We ran HSE06 on r2SCAN geometries on an O atom (bonded to 2 In, 1 Ga and 1 Zn; 3.98 Å from the defect) at interstitial H (charge +1; as a hydroxyl; nearest metals Zn at 2.5 Å, In at 2.6 Å, Ga at 2.6 Å, Zn at 2.6 Å and Zn at 2.8 Å) in low-density amorphous structure of InGaZnO4 at 4.75 grams per cubic centimetre (remark: such values missed their lab check; a learned potential made the glass; includes a lasting rearrangement of the glass; the sign means little, as η is near 1) and found that its quadrupole coupling C_Q of ¹⁷O is 2.57 MHz.